DFT results

crystal	symmetry	case	functional	WF [eV]	experiment
AgMo6S8	R-3	(10-11)-oriented surface, outermost layer S, subsurface MoS	r2SCAN	5.3	-
B2CNi2Tb	I4/mmm	(1 0 1)-oriented surface, outermost layer Tb, subsurface Ni	r2SCAN	2.5	-
GaMnNi2	Fm-3m	(1 1 1)-oriented surface, outermost layer a half layer of Ni, subsurface Ga	r2SCAN	4.4	-
CsCl-type PbTe	-	(2 1 1)-oriented surface, outermost layer PbTe, subsurface PbTe	r2SCAN+rVV10	4.4	PbTe (cubic, Fm-3m): work function 5 eV (298 K)
Al7Au3Sm	R-3c	(10-11)-oriented surface, outermost layer Al, subsurface AuAl and Sm	r2SCAN	4.1	-
C3Cr2Lu2	C2/m	(0 0 1)-oriented surface, outermost layer Lu, subsurface C	r2SCAN	3.0	-
Zr4GeN2	Cmcm	(001) surface, ending in Zr over N	r2SCAN	3.5	-
LaAg3Al2	P6/mmm	(0001) surface, ending in LaAl2 over 3 Ag	r2SCAN	3.5	-
Cu2Ru3O8	C2/m	(310) surface, ending in O over RuO	r2SCAN	5.6	-
Ge4IrRh3	Pm	(0 0 1)-oriented surface, outermost layer Ge, subsurface Rh, Rh, Ge, Ge and Ir	r2SCAN	4.5	-
La6P4Si	Cmcm	(0 0 1)-oriented surface, outermost layer LaSi, subsurface La	r2SCAN+rVV10	2.5	-
Ga3RhY2	Cm	(1 0 0)-oriented surface, outermost layer a half layer of Y, subsurface Y and RhGa	r2SCAN	3.0	-
WMnIr6	P4/mmm	(201) surface, ending in WMnIr6 over WMnIr6	r2SCAN	5.2	-
AlNiU	P-62m	(10-10)-oriented surface, outermost layer Al, subsurface Ni	r2SCAN	4.0	-
B5Eu2Os3	C2	(0 0 1)-oriented surface, outermost layer Eu, subsurface B	r2SCAN	2.1	-
B2CNi2Y	I4/mmm	(0 0 1)-oriented surface, outermost layer B, subsurface 2 Ni	r2SCAN	5.6	-
BaIn	Cmcm	(0 0 1)-oriented surface, outermost layer BaIn, subsurface BaIn	r2SCAN	2.7	-
CuO	P42/mmc	(2 0 1)-oriented surface, outermost layer Cu, subsurface O	r2SCAN	5.4	CuO (C2/c): work function 5.34 eV (photoelectric threshold of semiconductor, surface possibly not fully clean)
MgNi2Bi4	Cmcm	(001) surface, ending in 2 Bi over MgNi2	r2SCAN+rVV10	4.0	-
Fe3NPt	Pm-3m	(1 1 1)-oriented surface, outermost layer Fe3Pt, subsurface N	r2SCAN	4.9	-
Co3N	P6322	(11-21) surface, ending in half a plane of N over 3 Co	r2SCAN	4.9	-
Ni2O5P	I41/amd	(1 0 1)-oriented surface, outermost layer O, subsurface 3 Ni	r2SCAN	5.2	-
Pt2AuZn4	Cmmm	(010) surface, ending in half a plane of AuZn2 over Pt	r2SCAN	4.6	-
Cu2GeHgSe3Te	Cm	(1 1 -1)-oriented surface, outermost layer Se, subsurface Cu and Se	r2SCAN+rVV10	5.7	-